Computed values

reaction Ru(cyclo[C(C(CH3)2)CHCHC(CH3)CHCH])(chd)* → Ru(chd)* + cyclo[C(C(CH3)2)CHCHC(CH3)CHCH]* on Ru(0001), chd: 1,3-cyclohexadiene
functional: harmonic transition-state theory on RPBE//rev-vdW-DF2
remark: the path may not begin at the reactant's pose; no saddle was found on the path
log10 of the reverse rate constant in s⁻¹ at 300 °C, per site at unit coverages: 1.2

GaAs (F-43m) with C on 3.7% of the Ga sites (8.1×10²⁰ cm⁻³), periodic array of neutral dopants, at the undoped r2SCAN lattice, no spin-orbit coupling
functional: LAK on r2SCAN geometries
remark: not checked against measurements; one dopant per cell can't show mixed charge states
number of mobile carriers per dopant in the bands of the host: 0.00

gaseous Cu(NMe2)2, name: bis(dimethylamido)copper
functional: binary-encounter-Bethe (BEB) theory on Hartree-Fock orbitals with an ωB97M-V threshold
remark: not checked against measurements; its ionization threshold is unsure; Hartree-Fock's electronic state may differ from DFT's
total electron impact ionisation cross-section at 50 eV: 17.6 Å²
total electron impact ionisation cross-section at 70 eV: 18.8 Å²
total electron impact ionisation cross-section at 100 eV: 18.6 Å²
total electron impact ionisation cross-section at 200 eV: 15.2 Å²
total electron impact ionisation cross-section at 500 eV: 9.27 Å²
total electron impact ionisation cross-section at 1000 eV: 5.74 Å²

the asymmetric 38.2° tilt grain boundary about [111], (0 1 -1)/(-5 8 -3) in fcc Ir
functional: PBEsol + spin-orbit coupling + Landauer transport
remark: the same calculation in r2SCAN missed its lab check
AR: 0.729 fΩ m²
R̄ (incident from (0 1 -1) grain): 58.5 %
R̄ (incident from (-5 8 -3) grain): 58.1 %
Landauer conductance per unit area: 0.7994 ×10¹⁵ S/m²

B19 AuCd [No. 51]
functional: PBEsol + Boltzmann transport
remark: the same calculation in r2SCAN missed its lab check
electrical resistivity due to phonon scattering at 295 K, current along a: 5.25 μΩ cm
phonon-limited electrical resistivity along b at 295 K: 6.44 μΩ cm
electron-phonon resistivity at 295 K along [001]: 6.40 μΩ cm
direction-averaged phonon-limited resistivity at 295 K: 5.98 μΩ cm

aqueous Si-O scission with H₂PO₄⁻ as the etching species (Si(OSiH₃)₂F-OSiH₃ cluster for SiO₂), 1 M etchant, 3 more waters treated explicitly, associative channel
functional: r2SCAN-D4/SMD//B3LYP-D4
remark: this method missed its lab check; in ωB97M-V/SMD it lies below a neighboring minimum, so is no barrier from that side
ΔG of TS1 for Si-O bond formation at 25 °C with respect to the separate reactants: 34.7 kJ mol⁻¹

one Re atom on free-standing pristine graphene
functional: rev-vdW-DF2 on r2SCAN+rVV10 geometries
remark: not checked against measurements; assumes that the spin changes freely
cross-layer diffusion barrier starting at the landing site: 5.16 eV

(0001)-oriented wurtzite AlN between shorted (001)-oriented platinum electrodes, idealized single-domain stack with sharp interfaces, film of 8 cation planes, its in-plane lattice imposed on cubic close-packed Pt
functional: LDA on r2SCAN+rVV10 geometries
remark: the same calculation in HSE06 missed its lab check
n-type Schottky barrier with polarisation pointing away from the interface: 3.05 eV
conduction-band offset from the electrode Fermi level (P toward the interface): 3.17 eV
hole injection barrier at the electrode from which the polarization points away: 1.28 eV
hole injection barrier at the electrode to which the polarization points: 1.16 eV

Si, substitutional Co (Co_Si), charge -1, spin 1, about Cs symmetry, nucleus: Co with 4 Si at 2.31 to 2.33 Å, part of the defect and with the most spin
functional: HSE06
atomic spin population (Voronoi partitioning): 2.053 electrons
s-orbital spin population in the atom's PAW sphere: 0.013 electrons
local p-channel spin population (PAW-sphere projection): 0.047 electrons
atomic d spin population ρd (PAW sphere): 1.864 electrons

rutile SnO₂, Ta at an interstitial site (Taᵢ)
functional: HSE06
remark: a lower state may be missing; a further charge may be stable; this method missed its lab check
most positive stable charge: 5 e
lowest value of q among the stable charge states: 0.00 e

gaseous TiF4, name: titanium tetrafluoride
functional: CCSD(T)//ωB97X-D3(BJ)
remark: not checked against measurements
adiabatic ionisation energy: 14.47 eV
EA_v: 0.62 eV
adiabatic EA: 1.65 eV

O_i defect in amorphous In-Ga-Zn oxide, cation ratio In:Ga:Zn = 1:2:1, site relaxing to a peroxide at q = 0, first O: d(O–Ga) = 1.91, 2.11 Å, second O: d(O–Ga) = 1.95 Å, d(O–Zn) = 2.03 Å
functional: DD-PBE0
remark: a learned potential made the glass; not checked against measurements, and a related check on crystals missed; one site in one model; includes a lasting rearrangement of the glass
(0/-2) defect level below the bottom of the conduction band: 1.35 eV
(0/-2) defect level above the top of the valence band: 2.39 eV

Pd adatom on the Fe₂P-type Pd₂Si(10-11) surface with Pd termination, ideal surface with the energetically preferred termination
functional: r²SCAN
remark: not checked against measurements; the crystal distorts easily, so it may depend on the cell; the path runs obliquely to this direction
abs(ν‡), imaginary mode at the transition state, along [010]: 0.7 THz

C [No. 227], substitutional Cu (Cu_C), neutral defect with 3 unpaired electrons
functional: PBEsol (partly with r2SCAN force constants) + T-matrix and Boltzmann transport
remark: the same calculation in r2SCAN missed its lab check; leaves out scattering by the defect's spin or reorientation; from a small supercell, whose images affect the defect strongly
lattice heat conductivity for 1 × 10¹⁷ defects per cubic centimetre at 300 K: 2290 W m-1 K-1
lattice component of the thermal conductivity at 300 K with 1 × 10¹⁸ defects per cm³: 2150 W m-1 K-1
lattice thermal conductivity κl (300 K, 1e19 defects/cm³): 1560 W m-1 K-1
lattice heat conductivity for 1 × 10²⁰ defects per cubic centimetre at 300 K: 594 W m-1 K-1

slab of GaN with SiO₂-covered polar faces, O vacancy (charge 0; 4.4 Å into the amorphous SiO2 from the interface at the Ga face (0001) of GaN; nearest its centre are Si at 1.4 Å, Si at 1.4 Å and O at 2.3 Å) in a stack
functional: PBEsol on HSE06 geometries
remark: atoms' shifts narrowly missed their lab check; one small model of the interface
defect-induced Si 2p BE shift in the initial-state approximation (one atom, 3.5 Å from the defect center): 0.04 eV
defect-induced O 1s BE shift in the initial-state approximation (one atom, 3.5 Å from the defect center): 0.01 eV
defect-induced O 1s BE shift in the initial-state approximation (one atom, 3.6 Å from the defect center): 0.03 eV
defect-induced Si 2p BE shift in the initial-state approximation (one atom, 3.7 Å from the defect center): -0.03 eV
defect-induced Si 2p core-level binding energy shift (initial-state approximation, single atom at 3.8 Å from the defect centre, lower-valued of 2 groups there): 0.00 eV
defect-induced ΔEB(Si 2p) (initial state, one atom 3.8 Å from the defect center, higher of 2 distinct values there): 0.07 eV

TiN [No. 225], S at an interstitial site (Sᵢ), energetically most favorable site, S from gaseous S₂ dislodges N and takes its place, 6 Ti and 6 N around S, host N moved off regular sites
functional: RPBE on rescaled r2SCAN geometries
remark: not checked against measurements; the small cell strains the interstitial, raising its energy
dissolution energy neglecting zero-point vibrations: 6.50 eV
solution energy E_sol with r²SCAN ZPE: 6.56 eV